{"formula": "Zr2HgAl", "sg": "P4/mmm", "xc": "PET-OMat-S (machine-learned potential)", "E_f [eV per atom]": -0.33}
{"formula": "AsOF", "sg": "No. 4", "case": "+1% biaxial strain in the (010) plane", "xc": "HSE06+D3(BJ)", "computed minimum vertical band gap [eV]": 5.673}
{"formula": "Li6AsBi", "sg": "No. 187", "xc": "WC", "E_f [eV per atom]": -0.62}
{"formula": "Ag7Ni3", "sg": "No. 12", "xc": "PBEsol", "atomic volume [Å^3/atom]": 14.7}
{"formula": "TiCuB", "sg": "No. 164", "case": "-3% biaxial strain in the (0001) plane", "xc": "PET-MAD-S 1.6 (machine-learned potential)", "energy difference ΔE with respect to the unstrained lattice [meV per atom]": 20.02, "mean in-plane normal stress in the tension-positive convention [GPa]": -9.500}
{"formula": "Li", "sg": "No. 139", "xc": "r2SCAN", "bulk modulus K [GPa]": 13, "observed": "Li (Im-3m): bulk modulus 11.8 GPa (298 K, isothermal)"}
{"formula": "W3Al", "sg": "No. 123", "xc": "r2SCAN-L", "E_f [eV per atom]": 0.11}
{"formula": "triclinic Ag2Mo2O7", "case": "+2% biaxial strain in the (100) plane", "xc": "PET-MAD-S 1.6 (machine-learned potential)", "energy difference ΔE with respect to the unstrained lattice [meV per atom]": 2.325, "mean in-plane normal stress in the tension-positive convention [GPa]": 1.381}
{"formula": "MgIn2Se2S2", "sg": "C2", "xc": "r2SCAN", "average nearest-neighbor distance at the 4-coordinate In site [Å]": 2.543}
{"formula": "C8H6Br4", "sg": "No. 2", "case": "at 6 GPa", "xc": "DD-RSH-CAM+SOC", "computed minimum vertical band gap [eV]": 4.981}
{"formula": "MgSc3Ni2", "sg": "No. 123", "xc": "r2SCAN", "a [Å]": 3.184, "unit-cell parameter c [Å]": 10.85, "mass density [g/cm3]": 4.176, "average nearest-neighbour interatomic distance [Å]": 2.786}
{"formula": "SnPb3O6", "sg": "No. 146", "xc": "optPBE-vdW", "elastic constant C13 [GPa]": 37.92, "elastic constant C33 [GPa]": 30.59, "elastic constant C44 [GPa]": 24.86, "Voigt-Reuss-Hill Poisson ratio ν_VRH": 0.292}
{"formula": "NpCl3", "sg": "No. 176", "xc": "WC+SOC", "magnetic moment per atom [Bohr magnetons per atom]": 0.93}
{"formula": "IrSi4O10", "sg": "No. 130", "xc": "vdW-DF2", "E_f [eV per atom]": -2.28}
{"formula": "FeCo2Rh", "sg": "I-4m2", "xc": "SevenNet-l3i5 (machine-learned potential)", "lowest zone-center optical phonon frequency (negative if imaginary) [cm^-1]": 73.52}
{"formula": "Ba6AlBiSb", "sg": "No. 174", "xc": "r2SCAN", "E_f [eV per atom]": -0.73}
{"formula": "V2Ru3Ir3", "sg": "No. 166", "xc": "r2SCAN+SOC", "atomic volume [Å^3/atom]": 13.6}
{"formula": "CsKCa2As2", "sg": "No. 99", "xc": "PBEsol", "polycrystalline transverse sound velocity [km s⁻¹]": 1.676, "Θ_D (elastic) [K]": 171.9}
{"formula": "VC", "sg": "No. 63", "case": "on the lattice of VB", "xc": "PBEsol", "average nearest-neighbour interatomic distance [Å]": 2.033, "average nearest-neighbor distance at the 2-coordinate C site [Å]": 2.076}
{"formula": "V2Pt3Zn", "sg": "No. 123", "case": "-1.6% biaxial strain in the (110) plane", "xc": "PBEsol", "computed energy gap [eV]": 0.00}
{"formula": "KBeP", "sg": "No. 194", "xc": "PBEsol", "computed energy gap [eV]": 0.98}
{"formula": "MnRu8Pt2Pd", "sg": "Amm2", "case": "on the lattice of MnFe8Pt2Pd", "xc": "r2SCAN", "D(E) averaged from about 0.4 eV below to about 0.4 eV above E_F [states/eV per atom]": 0.992, "spin polarization near E_F [%]": -0.92, "maximum site-projected spin moment [μB]": 3.599}
{"formula": "Cs2GeCl2At2", "sg": "No. 139", "case": "on the lattice of Cs2SnCl2At2", "xc": "PBEsol", "bulk modulus K [GPa]": 8}
{"formula": "Ag3ScGa2Se6", "sg": "No. 82", "xc": "PBEsol", "E_f [eV per atom]": -0.58}